DFT results

formula & case & functional & A_iso(¹³C) [MHz] & ¹³C anisotropic hyperfine parameter b (A∥ = a + 2b) [MHz] & Voronoi spin population of the atom [electrons] \\
\hline
4H-SiC & O_C-V_Si complex, 4H polytype, charge -1, spin 1/2, on the hexagonal site of C and the quasi-cubic site of Si, about C1 symmetry, nucleus: C with 4 Si at 1.88 to 1.90 Å, 2.92 Å from the atom with the most spin & DD-PBE0 on HSE06 geometries & 19.0 & 3.99 & 0.037 \\